DFT-PBEsol predicts that interstitial O at the Σ75 (3 -4 0)/(2 -11 10) 52.2° asymmetric grain boundary in CsCl-type NiAl (site ranked 128 of 141 from the most stable by a learned potential, 0.81 solute atoms per nm²) (remark: not checked against measurements; may depend on the cell's size) has a segregation energy from its most stable site in bulk NiAl (negative if bound) of -0.11 eV.